Simulation summary

Crystal & Space group & System & Functional & Remark & Result \\
\hline
pristine (0001) facet of alpha-Al₂O₃ & - & band of the antisymmetric C-H stretch of CH3 bonded to Si (5 modes per cell) at the reacting site after the step SiMe3Cl → SiMe3* + Cl*, cell covering 1.4 square nanometres & rev-vdW-DF2 & such values missed their lab check in r2SCAN+rVV10; other bonds also changed, which the equation doesn't show; the product may have lower forms & harmonic wavenumber (intensity-weighted mean) 3025 cm-1 \\
W(110) (clean) & - & band of the Mo-Cl stretch of Cl bonded to Mo and W (one mode per cell) at the reacting site after the step MoCl4* → MoCl3* + Cl* (earlier: MoCl5 dissociates at its bond to Cl), cell covering 1.1 square nanometres & PBEsol & such values missed their lab check in r2SCAN+rVV10; the product may have lower forms & harmonic wavenumber 323 cm-1 \\
alpha-cristobalite SiO₂ (101) surface carrying 4.9 × 10¹⁴ single silanols/cm² & - & loss peak (mostly the antisymmetric C-H stretch of CH3 bonded to Si) in the infrared difference spectrum (after less before, reacting groups only, field normal to the surface, 20 cm-1 line width) of the step O-SiMe3* + HfCl4 → O-HfCl3* + SiMe3Cl (earlier: SiMe3(NMe2) binds at O-H and loses NMe2 as HNMe2), cell covering 1.6 square nanometres & r2SCAN+rVV10 & such values missed their lab check in r2SCAN+rVV10; the product may have lower forms & harmonic wavenumber 3097 cm-1 \\
gallium monoarsenide (GaAs) & - & O–Zn complex (OAs–ZnGa), charge 0, C3v symmetry, local vibrational mode: the highest of 2, 2-fold degenerate & r²SCAN & - & harmonic wavenumber 394 cm-1; harmonic wavenumber (64-site cell, one k-point) 397 cm-1; harmonic wavenumber (¹⁸O in place of ¹⁶O at the defect's O) 373 cm-1 \\
bare Ru(0001) & - & band of the skeletal bend at C bonded to O and Ru (mixed with the skeletal bend at Ru bonded to C and 9 Ru; 2 modes per cell) at the reacting site after the step CoCp(CO)2 → Co(C5H5)(CO)* + CO*, 1.0 nm² cell & PBEsol & such values missed their lab check in r2SCAN+rVV10; the product may have lower forms & harmonic wavenumber (intensity-weighted mean) 421 cm-1 \\
4H-carborundum & - & B–Mg complex (BSi–MgSi), 4H polytype, charge 0, C1 symmetry, local vibrational mode: the highest of 3, mostly of atoms other than the defect's B, in a phonon gap & r²SCAN & its lab check passed, but had no case like this; the ground state's spin is unsure & harmonic wavenumber 702 cm-1; harmonic wavenumber (¹⁰B in place of ¹¹B at the defect's B) 705 cm-1 \\
gallium mononitride (GaN) & - & Al–vacancy complex (AlGa–VGa), charge -2, C1 symmetry, further mode above the host's phonon bands: the 2nd highest of 4, largest on an N with 3 Ga as neighbours & r²SCAN & - & harmonic wavenumber 781 cm-1 \\
hydroxylated m-HfO₂(1̄11) surface (OH coverage: 2.3 nm⁻² terminal, 2.3 nm⁻² bridging) & - & band of the symmetric Hf-O stretch of OH bonded to two Hf (mixed with the bend of OH bonded to two Hf; Hf-O stretch of OH bonded to two Hf; 2 modes per cell) at the reacting site after the step O-H* + HfCl4 → O-HfCl3* + HCl, cell covering 1.3 square nanometres & rev-vdW-DF2 & such values missed their lab check in r2SCAN+rVV10; the product may have lower forms; less sure, as it couples to atoms that were held & harmonic wavenumber (intensity-weighted mean) 479 cm-1 \\
Ge(111) with each topmost Ge atom capped by a single H & - & band of the symmetric Hf-N stretch of N bonded to two C and Hf (mixed with the rock of CH3 bonded to N; symmetric N-C stretch of CH3 bonded to N; one mode per cell) at the reacting site after the step Ge-H* + Hf(NMe2)4 → Ge-Hf(NMe2)3* + HNMe2, cell covering 1.2 square nanometres & r2SCAN+rVV10 & the product may have lower forms & harmonic wavenumber 538 cm-1; harmonic wavenumber with D in place of H 476 cm-1 \\
amorphous InGaZnO4 with 6.9 OH per nm² & - & band of the bend of OH bonded to two Zn (one mode per cell) at the reacting site after the step O-H* + WF6 → O-WF5* + HF, 1.2 nm² cell & PBEsol & such values missed their lab check in r2SCAN+rVV10; one small patch, and a learned potential made the glass; the product may have lower forms & harmonic wavenumber 883 cm-1 \\
hafnium zirconate (HfZrO₄) & Pc & N–Y complex (NO–YZr), polar orthorhombic phase, Hf and Zr in alternate (001) planes, charge +2, at a 3-fold site of O, C1 symmetry, local vibrational mode: the only one & PBEsol at r2SCAN's lattice & its lab check passed, but had no case like this; the structure may be metastable in r2SCAN & harmonic wavenumber 937 cm-1 \\
Mo(110) (clean) & - & band of the in-plane vibration of H bonded to three Mo (mixed with the up-and-down vibration of H bonded to three Mo; the lower in wavenumber of 2 such; one mode per cell) at the reacting site after the step AlHMe2 → AlMe2* + H*, cell covering 1.1 square nanometres & rev-vdW-DF2 & such values missed their lab check in r2SCAN+rVV10; the product may have lower forms & harmonic wavenumber 651 cm-1 \\
otherwise H-covered Si(001)-2×1 & - & band of the Si-H stretch of SiH bonded to three Si (one mode per cell) at the reacting site after the step H2O(g) → OH* + H* (at the two atoms of one dimer (bare Si and bare Ge)), 2.4 nm² cell & PBEsol & the product may have lower forms & harmonic wavenumber 2077 cm-1 \\
β-Si3N4(0001) with 6.0 NH2 and 6.0 NH per nm² & - & band of the free N-H stretch of hydrogen-bonded NH2 bonded to Hf and Si (the lower in wavenumber of 2 such; one mode per cell) at the reacting site before the step N-H* + N-Hf(NH2)3* → (N)2Hf(NH2)2* + NH3 (earlier: HfCl4 binds at N-H and loses Cl as HCl, then NH3 replaces the grafted group's Cl with NH2, releasing HCl (three times)), 1.5 nm² cell & PBEsol & such values missed their lab check in r2SCAN+rVV10 & harmonic wavenumber 3397 cm-1 \\
hexagonal lanthanum sesquioxide & - & Si–H complex (Si_{La}–Hᵢ), charge 0, Cs symmetry, local vibrational mode: the 5th highest of 7 & r²SCAN & its lab check passed, but had no case like this & harmonic wavenumber 805 cm-1; harmonic wavenumber (D in place of the defect's H) 800 cm-1; harmonic wavenumber (³⁰Si in place of ²⁸Si at the defect's Si) 804 cm-1 \\
zinc monoxide (ZnO) & - & Ag–Al complex (AgZn–AlZn), charge +1, C1 symmetry, local vibrational mode: the 3rd highest of 8 & r²SCAN & its lab check passed, but had no case like this & harmonic wavenumber 679 cm-1 \\
bare Pt(111) & - & band of the symmetric Mo-Cl stretch of Cl bonded to Mo (one mode per cell) at the reacting site after the step MoO2Cl2 → MoOCl2* + O*, 1.1 nm² cell & r2SCAN+rVV10 & such values missed their lab check in r2SCAN+rVV10; the product may have lower forms & harmonic wavenumber 365 cm-1 \\